Rb₂SnBr₂F₂ [Pnma] / r²SCAN / electronic permittivity by r2SCAN 2.94